DFT results

RbNdCr2O8 (P-3m1) was studied in DFT-r2SCAN, where its me* equals 2.20 m₀. Within DFT-r2SCAN, In2PtBa8 (C2/m) is found to have a mean atoms-in-molecules (AIM) charge on Ba of 0.73 e, a mean atoms-in-molecules (AIM) charge on Pt of -1.86 e and a mean atoms-in-molecules (AIM) charge on In of -1.99 e.